gaseous SiHF3, name: trifluorosilane / binary-encounter-Bethe (BEB) theory on Hartree-Fock orbitals with an ωB97M-V threshold (remark: not checked against measurements) / position of the maximum in the electron ionisation cross-section 114 eV
a-SiO₂ functionalized with OH at 4.1 groups/nm², N atom (in C9H24HfN3; bonded to 2 C and Hf; one of 2 alike) of the adsorbed product of the step O-H* + Hf(NEtMe)4 → O-Hf(NEtMe)3* + HNEtMe, surface concentration Γ = 0.69 nm⁻² / r²SCAN on r²SCAN+rVV10 geometries (remark: one small patch, and a learned potential made the glass; the surface is metastable, as it has a lower form; the product may have lower forms) / Bader charge on N in the ground state -1.30 e / Bader charge on core-ionised N, counting the hole's positive charge -1.19 e / extra electrons in the adsorbate's Bader volumes with the core hole relative to the ground state (overestimate of charge transfer) 0.10
single Ti vacancy at the mixed Si/Ti-terminated TiSi(001) surface (FeB type), bulk-terminated, minimum-surface-energy termination / r²SCAN + transition-state theory with r²SCAN vibrations (remark: this method missed its lab check on pure metals' adatoms; may include the magnetism of the slab's underside; uses lower magnetic states in which it wasn't relaxed; this ideal face wouldn't be stable in equilibrium) / log10 D_defect (cm²/s) at 300 °C, ∥ [010] -17.5 / log10 of the mass-transfer surface diffusivity δs·Ds in cm^3/s along [010] at 100 °C, stoichiometric composition -44.9 / log10 of the mass-transfer surface diffusivity δs·Ds in cm^3/s along [010] at 300 °C, stoichiometric composition -32.2 / log10 of the mass-transfer surface diffusivity δs·Ds in cm^3/s along [010] at 400 °C, stoichiometric composition -28.7
amorphous Al2O3 with 7.2 OH per nm², reaction AsH3 → AsH2* + H* (with the H going to the surface's O), 1.11 nm² cell, gas at 10 Pa / transition-state theory on ωB97M-V//r²SCAN+rVV10 (remark: r2SCAN+rVV10 missed its lab check on sticking probabilities; a lower path may exist; one patch of a glass that a learned potential made; the slab has a lower form) / Arrhenius activation energy of the reaction from the adsorbed state at 250 °C 1.40 eV / log10 of the first-order rate constant for reaction of the adsorbed species, in s⁻¹, at 250 °C -1.0 / log10(k_rev/s⁻¹) at 250 °C 3.2 / lg(rf / s⁻¹) per site, reverse reaction excluded, T = 250 °C -8.8